crystal	case	theory	remark	thermodynamic charge transition level ε(+3/+2) above the valence-band maximum of bixbyite In$_2$O$_3$ [eV]	thermodynamic charge transition level ε(+2/+1) above the valence-band maximum of bixbyite In$_2$O$_3$ [eV]
substitutional tungsten on the indium site with additional hydrogen in the vicinity of the amorphous Al$_2$O$_3$/bixbyite In$_2$O$_3$(001) interface	3.7 Å past interface 1 into the bixbyite In$_2$O$_3$	r²SCAN	one site in one model; one charge is only metastable; the passivant doesn't stay bonded at the defect; the same calculation in HSE06 missed its lab check	2.13	2.36